Simulation summary

Compound & Space group & System & Method & Remark & Result \\
\hline
the reaction Rh(CH2CHCH2)3* → Rh(CH2CHCH2)2* + CH2CHCH2* on Rh(111) precovered with 10.2 O per nm² & - & 1.57 nm² cell & RPBE//rev-vdW-DF2 & an adsorbed state may be short-lived; the path may rise further; only an estimate, as no saddle converged; the reactant is unbound in this method, so this means little & energy barrier for the surface reaction from the adsorbed initial state 0.39 eV \\
gallium phosphide (GaP) & F$\bar{4}$3m & recoiling Ga atom, 13.1 eV PKA bonded to 4 P, 144-atom supercell, 0 K, recoil along [0.27 -0.77 1], 48° from the direction to a bonded neighbor, impact parameter 0.9 Å relative to the Ga atom 3.8 Å ahead, single trajectory & r2SCAN molecular dynamics & - & excess potential energy over the defect-free crystal at t = 60.68 fs 8.23 eV; excess potential energy over the defect-free crystal at t = 90.62 fs 9.46 eV; excess potential energy over the defect-free crystal at t = 132.36 fs 10.01 eV; excess potential energy over the defect-free crystal at t = 194.98 fs 9.82 eV; excess potential energy over the defect-free crystal at t = 294.11 fs 9.70 eV; excess potential energy over the defect-free crystal at t = 434.98 fs 8.77 eV \\
subsurface interstitial H under the Al-terminated γ-TiAl(110) surface & - & indices of the four-atom cell, the most weakly bound atom of an adsorbed layer of 10.2 H atoms/nm² (7 per cell), with the others left on the surface, most stable site up to 2.15 Å deep & r2SCAN+rVV10 on rescaled rev-vdW-DF2 geometries & the same calculation in rev-vdW-DF2 missed its lab check on pure metals; the slab may have a lower magnetic state & energy referenced to hydrogen adsorbed on the surface 0.24 eV \\
isolated Ni adatom on strained Ir(111) (in-plane ε$_{xx}$ = ε$_{yy}$ = −3%) & - & - & transition-state theory on PBEsol with r2SCAN+rVV10's prefactor & not checked against measurements & single-path hopping rate in the most favourable direction at 25 °C 7.1e+08 s⁻¹; single-path hopping rate in the most favourable direction at 100 °C 3.7e+09 s⁻¹; single-path hopping rate in the most favourable direction at 250 °C 2.5e+10 s⁻¹; single-path hopping rate in the most favourable direction at 400 °C 7.1e+10 s⁻¹ \\
α-cristobalite SiO2(101) with 4.9 single silanols per nm² & - & band of the Si-O stretch of OH bonded to Hf and Si (one mode per cell) at the reacting site after the step O-HfCl(OH)2* + H2O → O-Hf(OH)3* + HCl (earlier: HfCl4 binds at O-H and loses Cl as HCl, then H2O replaces the grafted group's Cl with OH, releasing HCl (twice)), 1.6 nm² cell & rev-vdW-DF2 & not checked against measurements; the product may have lower forms & IR band intensity per simulation cell (electric field along the surface normal) 26 km/mol \\
amorphous In-Ga oxide (In:Ga = 1:1) & - & In atom (bonded to 5 O at 2.04 to 2.27 Å), defect-free, quenched sample 5 & HSE06 on r2SCAN geometries & such values missed their lab check, which had only other elements; a learned potential made the glass; the sign means little, as η is near 1 & C_Q(¹¹⁵In) -108 MHz \\
β-ZrF4(100) with one added ZrF4 unit & - & reaction Zr(CO)2* + 4 F* → ZrF4(CO)2(g) at the added Zr atom (originally bonded to 6 F), 1.54 nm² cell & r2SCAN+rVV10 & not checked against measurements & energy cost of releasing the etch product from the surface into the gas phase 2.37 eV \\
lithium fluoride (LiF) & Fm$\bar{3}$m & under (110)[1$\bar{1}$0] shear, all other stress components relaxed & r²SCAN & - & ε$_{⊥}$ (normal to the slip plane) at shear strain γ = 1.4% 0.0 %; ε$_{⊥}$ (normal to the slip plane) at shear strain γ = 3.5% 0.1 %; ε$_{⊥}$ (normal to the slip plane) at shear strain γ = 7% 0.5 %; ε$_{⊥}$ (normal to the slip plane) at shear strain γ = 10.5% 1.1 % \\
a free-standing (011) film of 12 cation layers cut from polar orthorhombic (Pca21) Hf0.5Zr0.5O2 & - & polar axis c, Hf and Zr in alternate planes, bare & r2SCAN on r2SCAN+rVV10 geometries & not checked against measurements & parent bulk phase energy with the monoclinic (P21/c) bulk set to zero 54.6 meV per cation \\
CuAu-type In$_{0.5}$Ga$_{0.5}$As & - & Ta$_{Ga}$, ordered alloy, lowest-energy configuration for each charge state & r²SCAN & not checked against measurements & relaxation volume for q = +2, E$_{F}$ at the VBM 12.3 Å³; defect relaxation volume in charge state +2 at E$_{F}$ = E$_{CBM}$ 43.0 Å³; dΔE_f/dε for (001) in-plane biaxial strain (positive in tension), q = +2, ε$_{F}$ = 0 at the VBM -126 meV/%; dE_f/dε under uniaxial stress ∥ [100] (tetragonal setting, tensile ε > 0, charge state +2, E$_{F}$ = E$_{VBM}$) -62 meV/% \\
gas-phase dissociation La(SiMe3)Cl2 → La(SiMe3)Cl + Cl & - & - & ωB97M-V//ωB97X-D3(BJ) & not checked against measurements & ΔE$_{diss}$(0 K) 5.64 eV \\
indium zinc oxide (amorphous, 5 In per 1 Zn) & - & O atom (of those within 4 Å) whose 1s level changes most at an O vacancy (charge +2) & r²SCAN & such values missed their lab check; a learned potential made the glass; some sites aren't minima in HSE06; some sites include a lasting rearrangement of the glass & mean magnitude of the ¹⁷O quadrupolar coupling constant C_Q over the 8 sites coordinated by 3 In and 1 Zn 2.54 MHz; mean abs(C_Q) of ¹⁷O over 13 sites coordinated by 4 In 2.64 MHz \\
Si dangling bond back-bonded to three O atoms near the SiO$_{2}$/Si(110) interface & - & 4.3 Å into the amorphous SiO2 from interface 2, total charge 0, reaction: Si• + NH3 → Si-NH2 + H & r2SCAN+rVV10 & one path at one site in one model; the bonds that change differ from those named; not checked against measurements & E$_{TS}$ relative to neutral DB + NH$_{3}$(g) -0.16 eV; FS energy referenced to the separated reactants, neutral dangling bond and gas-phase NH$_{3}$ -0.41 eV \\
chlorinated ($\bar{1}$11) facet of m-HfO$_{2}$ carrying 9.2 Cl per square nanometre & - & ligand transfer Cl* + Hdmae → dmae* + HCl (dmae = 2-dimethylaminoethoxide), which hands dmae to a top Hf atom (originally bonded to 4 O and 3 Cl), A = 1.31 nm² per surface cell & r2SCAN+rVV10 & includes the strain of a crowded layer & interatomic O-Hf distance in the activated complex (bond made by the reaction) 2.02 Å; interatomic H-Cl distance in the activated complex (bond made by the reaction) 1.42 Å; hydrogen-oxygen distance in the transition-state geometry, for the bond that breaks 1.37 Å; chlorine-hafnium distance in the transition-state geometry, for the bond that breaks 4.19 Å; lower bound on the imaginary frequency of the first-order saddle point 93 cm^-1 \\
adsorbate-free Cu(111) & - & surface Cu atom (bonded to 9 Cu, and to 2 Co of the adsorbate; level with the adsorbate-free surface's top heavy atom) beside the adsorbed product of the step CCTBA → CO* + C11H10Co2O5* (CCTBA dissociates at its Co-C bond), adsorption density 1.14 nm⁻² & RPBE ΔSCF on r2SCAN+rVV10 geometries & its lab check passed, but had no case like this; the product may have lower forms & Cu 2p3/2 core-level binding energy (CLBE, Fermi-level reference, aligned to one measured peak) 932.65 eV; XPS chemical shift of Cu 2p3/2 from the substrate component -0.16 eV \\
normal Si–O bond near the SiO$_{2}$/SiC interface on the polar faces of the 4H polytype & - & 1.7 Å into the amorphous SiO2 from interface 1, the Si face, (0001), of 4H-SiC against SiO2, total charge 0, reaction: among the atoms of Si-O + HF, a step that breaks F-H and forms Si-F and O-H & HSE & one path at one site in one model; not checked against measurements & formation energy of the initial state from the neutral site and gas-phase HF 0.57 eV; ΔE$_{FS}$ vs. neutral site + HF(g) 1.48 eV \\
H$_{2}$O$_{2}$-induced Ge–Si bond oxidation with F⁻ participation in aqueous medium for a cluster mimicking SiGe (Ge(SiH$_{3}$)$_{2}$(OH)-SiH$_{3}$) & - & multi-step oxidation pathway, 3 extra explicit waters, 1 mol L⁻¹ pre-associated etchant & B3LYP-D4/C-PCM & this method missed its lab check; ωB97M-V's barriers for Ge and SiGe are far above those from measured etch rates & Gibbs free energy at 25 °C of the upper point relative to the lower point (points taken from the ωB97M-V barrier) 56.0 kJ/mol \\
ordered Mg$_{0.75}$Cd$_{0.25}$Te & P$\bar{4}$3m & Au$_{Mg}$, alloy with an ordered atomic arrangement & DD-RSH-CAM & this method missed its lab check on levels & zero-phonon transition energy for electron capture by the q = 0 defect 2.35 eV; lattice relaxation energy for electron capture by the 0 charge state 0.26 eV; average phonon energy ⟨ħω⟩ for electron trapping at a defect of charge 0 20 meV; Huang–Rhys factor S (lower bound, electron capture, q = 0) 12.7; classical nonradiative multiphonon (NMP) barrier for electron capture in charge state 0 4.20 eV; photoluminescence peak energy for radiative recombination of a conduction-band electron with the defect in charge state 0 2.09 eV \\
single Sr atom on freestanding 1H-WS$_{2}$ monolayer with two adjacent S column vacancies (four S atoms missing) & - & - & HSE06+rVV10 on r2SCAN+rVV10 geometries & not checked against measurements & barrier to cross the sheet from its landing position 4.83 eV \\
perovskite BaZrO$_{3}$ with 2 N substituting for O and 1 O vacancy per 8 formula units & - & most favorable arrangement found, cell and ions relaxed, space group Pm, pseudo-cubic axes with a ≤ b ≤ c, monodomain fixed-strain response at 0 K & r2SCAN+rVV10 with PBEsol's Born charges and ε∞ & not checked against measurements; functionals disagree on whether it's polar & relative permittivity ε$_{r}$ in the a direction from the D–E chord between ±1 MV/cm 39.4; induced polarization along the a axis at E = 1 MV/cm 3.40 μC/cm2; stored energy density ∫E dP from 0 to 1 MV/cm along a 1.69 J/cm³ \\
zinc-blende aluminum arsenide & - & O$_{As}$–Be$_{Al}$ center, charge 0, C3v symmetry, local vibrational mode: the 4th highest of 7, mostly of atoms other than the defect's O and Be, 2-fold degenerate, in a phonon gap & r²SCAN & its lab check passed, but had no case like this & harmonic vibrational frequency 311 cm^-1 \\
SiBr$_{2}$ on (010)-oriented ScSi with a mixed Sc/Si terminating layer (crystal axes chosen so that c < a < b) & - & - & optB88-vdW//rev-vdW-DF2 & the same calculation in rev-vdW-DF2 missed its lab check on binding energies & ΔG$_{ads}$ (harmonic approximation, 200 °C, 10 Pa) -2.19 eV; ΔG$_{ads}$ (harmonic approximation, 300 °C, 10 Pa) -1.94 eV; ΔG$_{ads}$ (harmonic approximation, 400 °C, 10 Pa) -1.69 eV \\
otherwise H-covered Si(110) & - & band of the twist of SiH2 bonded to Cl and Ge (one mode per cell) at the reacting site after the step SiH2Cl2(g) → SiH2Cl* + Cl* (at two bonded surface atoms (bare Si and bare Ge)), 1.3 nm² cell & r2SCAN+rVV10 & not checked against measurements; the product may have lower forms & IR band intensity per simulation cell (electric field along the surface normal) 1.7 km/mol \\
transition state for the gas-phase ligand-exchange reaction HfHI$_{3}$ + SiH$_{4}$ → HfH$_{2}$I$_{2}$ + SiH$_{3}$I & - & on the singlet potential energy surface & ωB97X-D3(BJ) & - & interatomic distance R(Hf-I) of the cleaving bond 2.85 Å; MBO of the breaking Hf–I bond 0.59; interatomic distance R(Si-H) of the cleaving bond 1.66 Å; MBO of the breaking Si–H bond 0.47; r(Hf–H) for the bond being formed 1.94 Å; Mayer bond order of the forming Hf-H bond 0.43 \\